{"compound": "rutile VO2", "space_group": "P42/mnm", "system": "(100) surface, ending in O over V", "method": "r²SCAN", "work function [eV]": 6.0, "experiment": "VO2 (P21/c): work function = 4.81 eV"}
{"compound": "MgPt7Ge2", "space_group": "I4/mmm, no. 139", "system": "(101)-oriented surface, outermost layer Pt, subsurface Ge, Pt and Pt", "method": "r²SCAN", "work function [eV]": 5.2}
{"compound": "YMn4Al8", "space_group": "I4/mmm", "system": "(110) surface, ending in 2 Al over 2 Al and 2 Mn", "method": "r²SCAN", "work function [eV]": 4.0}
{"compound": "Co3Ru", "space_group": "P-6m2, no. 187", "system": "(10-10)-oriented surface, outermost layer CoRu, subsurface 2 Co", "method": "r²SCAN", "work function [eV]": 4.6}
{"compound": "TaW3", "space_group": "Immm, no. 71", "system": "(011)-oriented surface, outermost layer W, subsurface Ta", "method": "r²SCAN", "work function [eV]": 4.1}
{"compound": "Ti3NbAl2C2", "space_group": "P3m1", "system": "(10-11) surface, ending in half a plane of C over Al, Ti and Ti", "method": "r²SCAN", "work function [eV]": 4.3}
{"compound": "DyPdIn", "space_group": "P-62m, no. 189", "system": "(11-21)-oriented surface, outermost layer PdIn, subsurface Dy", "method": "r²SCAN", "work function [eV]": 4.1}
{"compound": "CrNiB3", "space_group": "Cmcm, no. 63", "system": "(110)-oriented surface, outermost layer Cr, subsurface Ni", "method": "r²SCAN", "work function [eV]": 4.5}
{"compound": "CaNiAs", "space_group": "P-6m2, no. 187", "system": "(0001)-oriented surface, outermost layer NiAs, subsurface Ca", "method": "r²SCAN", "work function [eV]": 5.3}
{"compound": "MgRu2Ga2", "space_group": "P4/mbm, no. 127", "system": "(210)-oriented surface, outermost layer Ga, subsurface Ga and Ru", "method": "r²SCAN", "work function [eV]": 4.3}
{"compound": "La2Zn6Ge3", "space_group": "P-62m, no. 189", "system": "(11-21)-oriented surface, outermost layer 4 Zn, subsurface Zn", "method": "r²SCAN", "work function [eV]": 3.7}
{"compound": "Ba2Cu3O5", "space_group": "Immm, no. 71", "system": "(011)-oriented surface, outermost layer half a layer of Ba, subsurface O", "method": "r²SCAN", "work function [eV]": 2.2}
{"compound": "YRu2RhB2", "space_group": "Cmmm, no. 65", "system": "(010)-oriented surface, outermost layer B, subsurface 2 Ru", "method": "r²SCAN", "work function [eV]": 5.4}
{"compound": "ScSnO2", "space_group": "R-3m, no. 166", "system": "(0001)-oriented surface, outermost layer half a layer of Sn, subsurface O", "method": "r²SCAN", "work function [eV]": 3.0}
{"compound": "Rh2CoSn", "space_group": "I4/mmm, no. 139", "system": "(101)-oriented surface, outermost layer half a layer of Co, subsurface Rh", "method": "r²SCAN", "work function [eV]": 4.2}
{"compound": "ZrRh4Zn2Ga", "space_group": "P4/mmm, no. 123", "system": "(001)-oriented surface, outermost layer ZnGa, subsurface 2 Rh", "method": "r²SCAN", "work function [eV]": 3.2}
{"compound": "SrLa3Cr4O12", "space_group": "Cm, no. 8", "system": "(110)-oriented surface, outermost layer 2 O, subsurface O, SrLaCr2, O, 2 O, 2 O and O", "method": "r²SCAN", "work function [eV]": 4.8}
{"compound": "Sr2Ir5B4", "space_group": "Fmmm, no. 69", "system": "(010)-oriented surface, outermost layer half a layer of Sr2Ir, subsurface 2 B", "method": "r²SCAN", "work function [eV]": 2.6}
{"compound": "MnFeCuGe2", "space_group": "Pmma", "system": "(100) surface, ending in MnCu over FeGe2", "method": "r²SCAN", "work function [eV]": 3.6}
{"compound": "Sc6Zr2N", "space_group": "C2/c, no. 15", "system": "(110)-oriented surface, outermost layer Sc, subsurface Sc2N", "method": "r²SCAN", "work function [eV]": 3.0}
{"compound": "hexagonal Sb2Te", "space_group": "P-3m1, no. 164", "system": "(01-11)-oriented surface, outermost layer half a layer of Te, subsurface Sb", "method": "r²SCAN+rVV10", "work function [eV]": 4.4}
{"compound": "LaRhAsN", "space_group": "P4/nmm", "system": "(001) surface, ending in La over N", "method": "r²SCAN", "work function [eV]": 1.4}
{"compound": "TiNiGe", "space_group": "Pnma, no. 62", "system": "(210)-oriented surface, outermost layer Ge, subsurface Ti", "method": "r²SCAN", "work function [eV]": 4.6}
{"compound": "Magnéli phase V9O17", "system": "(01-1)-oriented surface, outermost layer O, subsurface VO (out of VO2) and O", "method": "r²SCAN", "work function [eV]": 4.8}